Simulation summary

Task: estimate the r2SCAN meta-GGA result for Chevrel phase LiMo6Se8 (space group No. 148) (remark: the magnetic order is undecided).
Answer: maximum atomic magnetic moment μ_max 0.05 Bohr magnetons, magnetization 0.02 T, magnitude of the spin polarisation P at the Fermi energy 10 % and magnetic energy difference ΔE = E_other − E_FM (lowest-energy other order) 0.0 meV per magnetic atom

Q: What does r2SCAN+rVV10 give for KTe3 (potassium telluride) (space group No. 12)?
A: The ρ is 4.30 g/cm³, the E_coh is 2.56 eV atom⁻¹ and the N(E_F) is 0.451 per eV per atom.

Task: estimate the r2SCAN, for the best-conducting or the mean polarisation result for the Sr-Pt-Sn compound SrPtSn (space group No. 62) (remark: above a zero of ε1 at 2.41 eV that is too damped to count).
Answer: lowest plasmon energy for the electric field along the most conductive direction or averaged over directions 12.36 eV

Q: What does r2SCAN meta-GGA give for Y3BCF (space group No. 164)?
A: The ρ is 4.78 g/cm³, the E_coh is 5.83 eV atom⁻¹ and the N(E_F) is 0.36 per eV per atom.